DFT results

| Compound | Case | Functional | Remark | Result |
|---|---|---|---|---|
| polycrystalline C11b WSi2 interconnect line with a 1 nm nonconducting liner | trench twice as deep as wide, 295 K, diffuse walls, grain length a third of the conductor's width | PBEsol + spin-orbit coupling + a Boltzmann-Landauer line model | not checked against measurements; some of the line model's inputs missed their lab checks; the grain boundaries' resistance may depend on the cell; the grain boundaries' resistance may not be converged; another form of a grain boundary would change it | line resistance per unit length at 12 nm trench width 24300 Ω/μm |
| polycrystalline fluorite NiSi2 interconnect line with a 1 nm nonconducting liner | trench twice as deep as wide, 295 K, diffuse walls, grain length a third of the conductor's width | r²SCAN + a Boltzmann-Landauer line model | not checked against measurements; some of the line model's inputs missed their lab checks; the grain boundaries' resistance may not be converged | line resistance per unit length at 12 nm trench width 6070 Ω/μm |
| polycrystalline CsCl-prototype RuAl wire with a 1-nm nonconductive liner | depth-to-width ratio 2, at 295 K, specularity p = 0, grain length equal to conductor width | LAK + a Boltzmann-Landauer line model | not checked against measurements; some of the line model's inputs missed their lab checks; the grain boundaries' resistance may not be converged; a grain boundary is taken without spin, though a magnetic state lies lower; another form of a grain boundary would change it | line resistance per unit length at 8 nm trench width 4590 Ω/μm; line resistance per unit length at 10 nm trench width 2170 Ω/μm; line resistance per unit length at 15 nm trench width 619 Ω/μm; line resistance per unit length at 20 nm trench width 271 Ω/μm; line resistance per unit length at 50 nm trench width 25.4 Ω/μm; line resistance per unit length at 12 nm trench width 1220 Ω/μm |
| a polycrystalline fcc Au interconnect line with a 1 nm nonconducting liner | trench twice as deep as wide, 295 K, diffuse walls, grain length three times the conductor's width | LAK + a Boltzmann-Landauer line model | not checked against measurements; some of the line model's inputs missed their lab checks; the functionals differ widely on the bulk resistivity; the grain boundaries' resistance may not be converged; the grain boundaries' resistance may depend on the cell | line resistance per unit length at 12 nm trench width 504 Ω/μm |
| polycrystalline bcc Mo interconnect line with a 1 nm nonconducting liner | trench twice as deep as wide, 295 K, diffuse walls, grain length three times the conductor's width | PBEsol + a Boltzmann-Landauer line model | not checked against measurements; some of the line model's inputs missed their lab checks; the grain boundaries' resistance may not be converged | line resistance per unit length at 12 nm trench width 535 Ω/μm |
| polycrystalline bcc W interconnect line with a 1 nm nonconducting liner | trench twice as deep as wide, 295 K, diffuse walls, grain length a third of the conductor's width | PBEsol + spin-orbit coupling + a Boltzmann-Landauer line model | not checked against measurements; some of the line model's inputs missed their lab checks | line resistance per unit length at 12 nm trench width 2690 Ω/μm |
| a polycrystalline fcc Al interconnect line with a 0.5 nm nonconducting liner | trench twice as deep as wide, 295 K, diffuse walls, grains as long as the conductor is wide | LAK + a Boltzmann-Landauer line model | not checked against measurements; some of the line model's inputs missed their lab checks | line resistance per unit length at 8 nm trench width 1230 Ω/μm; line resistance per unit length at 10 nm trench width 621 Ω/μm; line resistance per unit length at 15 nm trench width 189 Ω/μm; line resistance per unit length at 20 nm trench width 84.2 Ω/μm; line resistance per unit length at 50 nm trench width 7.68 Ω/μm |
| polycrystalline fluorite CoSi2 interconnect line with a 2 nm nonconducting liner | depth-to-width ratio 2, at 295 K, specularity p = 0, grain length equal to conductor width | PBEsol + a Boltzmann-Landauer line model | not checked against measurements; some of the line model's inputs missed their lab checks; the grain boundaries' resistance may not be converged; a grain boundary is taken without spin, though a magnetic state lies lower; the grain boundaries' resistance may depend on the cell | line resistance per unit length at 10 nm trench width 5170 Ω/μm; line resistance per unit length at 15 nm trench width 1130 Ω/μm; line resistance per unit length at 20 nm trench width 438 Ω/μm; line resistance per unit length at 50 nm trench width 33.3 Ω/μm |
| a polycrystalline θ-CuAl2 interconnect line with a 2 nm nonconducting liner | trench twice as deep as wide, 295 K, diffuse walls, grains as long as the conductor is wide | LAK + a Boltzmann-Landauer line model | not checked against measurements; some of the line model's inputs missed their lab checks; the grain boundaries' resistance may not be converged | line resistance per unit length at 10 nm trench width 2790 Ω/μm; line resistance per unit length at 15 nm trench width 626 Ω/μm; line resistance per unit length at 20 nm trench width 248 Ω/μm; line resistance per unit length at 50 nm trench width 19.9 Ω/μm |